Calculated properties

Within r2SCAN meta-GGA, Na₅Ru₂P₂ in I4/mmm is found to have a magnetization M of 0.00 μ_B/atom.